DFT results

crystal & case & functional & remark & result \\
\hline
P4$_{2}$/nmc ZrO$_{2}$(101)/Pm$\bar{3}$m NiAl(111) stack & - & r2SCAN+rVV10 & it rests on a soft mode; this method missed its lab check & out-of-plane static dielectric constant of the film 48.9 \\
Ge/Hg0.0625Zn0.9375Se on GaAs(110) & - & HSE06 + SOC & this method failed a lab check: barrier for electrons & barrier height for electrons going from the first layer to the second layer -0.029 eV \\
Pnna GeAsSe(001)/P$\bar{1}$ HfZrO$_{4}$(001) [baddeleyite (001)] stack & - & r2SCAN+rVV10 & - & work of interfacial separation 0.53 J m⁻²; shortest interatomic distance across the interface 2.81 Å; interface dipole Δ -0.81 eV \\
Pnma NiSi(111)/Fm$\bar{3}$m ZrO$_{2}$(111) stack & - & r2SCAN+rVV10 & - & shortest interatomic distance across the interface 1.71 Å; interface dipole Δ 0.62 eV \\
ZnS(001)/Pt$_{3}$In interface & - & r2SCAN meta-GGA & - & interfacial energy 1.05 J m⁻² \\
I41/amd Sn(110) on P21/m Bi2In4S9(001) & - & r2SCAN+rVV10 & this method failed a lab check: work of separation & work of interfacial separation 0.57 J m⁻² \\
Ir(001) in contact with Nb$_{2}$O$_{5}$(111) & - & r2SCAN+rVV10 & this method failed a lab check: a work of adhesion's change between two substrates & work of separation (WoS) 1.28 J m⁻²; work of adhesion W$_{ad}$ (at most 2γ_metal) 1.28 J m⁻²; wetting angle 130 ° \\
crystalline Nb3Cd on amorphous ZrO2 with 4.5 O/nm² between them & - & r2SCAN meta-GGA & a learned potential made the glass; this method failed its lab check & Φ$_{m}$,eff 3.928 eV \\
P-doped NiGe(212)/Ge(001) interface (P on Ge site) & at a coverage of 1.55 × 10¹⁴ atoms cm⁻² & r2SCAN meta-GGA & the Fermi level reaches a band edge; an idealized interface; this method failed its lab check & change in electron barrier height upon doping -0.01 eV \\
W(110) in contact with layered boron nitride-type BN(0001) & - & r2SCAN+rVV10 with HSE06 band edges & - & electron Schottky barrier 3.10 eV \\
monolayer Mo$_{0.25}$W$_{0.75}$S$_{2}$ stacked on monolayer MoTeS & - & HSE06 with r2SCAN's spin-orbit shift & - & theoretical energy gap of the bottom layer 1.490 eV; theoretical energy gap of the top layer 2.048 eV \\
crystalline HfC on amorphous Al2O3 with 4.5 O/nm² between them & - & r2SCAN meta-GGA & a learned potential made the glass; this method failed its lab check & Φ$_{m}$,eff 3.668 eV \\
R3m MoS2(0001) on P42/mmc PtS(112) & - & r2SCAN+rVV10 & - & work of interfacial separation 0.39 J m⁻²; shortest interatomic distance across the interface 2.55 Å; interface dipole Δ -0.51 eV \\
Ru(0001) on SiO2(101) (α-cristobalite structure) & - & r2SCAN+rVV10 & - & interface spacing 2.27 Å \\
3C-SiC(001)/CaSn$_{3}$ interface & - & r2SCAN with HSE06 band edges & this method failed its lab check & electron Schottky barrier 0.24 eV; hole Schottky barrier 1.98 eV \\
Fm$\bar{3}$m Al(110)/P$\bar{6}$m2 InSe(0001) Schottky contact & - & r2SCAN+rVV10 with HSE06 band edges & this method failed a lab check: a barrier's change between two metals on one substrate & electron Schottky barrier -0.26 eV; hole Schottky barrier 1.36 eV \\
Sr$_{0.5}$Ca$_{0.5}$SnO$_{3}$/Sr$_{0.5}$Pb$_{0.5}$ZrO$_{3}$ heterostructure, pseudomorphic on LaScO$_{3}$(001) & - & a dielectric-dependent hybrid + SOC & this method failed a lab check: barrier for electrons & barrier height for electrons going from the first layer to the second layer 1.330 eV \\
amorphous ZrO$_{2}$–crystalline MoNbN$_{2}$ interface & - & r2SCAN meta-GGA & a learned potential made the glass & metal work function after separation from the dielectric 3.170 eV; unrelaxed work of separation 2.185 J m⁻² \\
P6$_{3}$/mmc Ti$_{2}$AlC(0001)/R$\bar{3}$c Ga$_{2}$O$_{3}$(01$\bar{1}$2) stack & - & r2SCAN+rVV10 & this method failed a lab check: work of separation & work of interfacial separation 4.14 J m⁻² \\
Pnma ZrPtGe(001) on R-3m Ba2NF(0001) & - & r2SCAN+rVV10 with HSE06 band edges & this method failed a lab check: a barrier's change between two metals on one substrate & electron Schottky barrier 1.21 eV; hole Schottky barrier 0.63 eV \\
P$\bar{6}$2m Pd$_{2}$Si(11$\bar{2}$1)/R3m GeTe(11$\bar{2}$0) stack & - & r2SCAN+rVV10 & this method failed a lab check: work of separation & work of interfacial separation 1.15 J m⁻² \\
I4/mcm CuAl$_{2}$(211)/P$\bar{4}$m2 InGaSb$_{2}$(100) [zincblende (110)] stack & - & r2SCAN+rVV10 & - & shortest interatomic distance across the interface 2.53 Å; interface dipole Δ -0.04 eV \\
Zr in place of Ti at the interface of C49-TiSi2(021) on Si(110) & 0.6×10¹⁴ per cm² & r2SCAN meta-GGA & an idealized interface; this method failed its lab check & change in electron barrier height upon doping -0.01 eV \\
Pmmn CuTe(001) on Fm-3m HfO2(111) & - & r2SCAN+rVV10 with HSE06 band edges & this method failed a lab check: a barrier's change between two metals on one substrate & electron Schottky barrier 2.41 eV; hole Schottky barrier 3.02 eV \\